First-principles data

We ran ωB97M-V//ωB97X-D3(BJ) on the gas-phase dissociation Mg(SiMe3)Cl⁻ → Mg(SiMe3) + Cl⁻ (remark: not checked against measurements) and found that its reaction energy for dissociation at 0 K is 1.90 eV.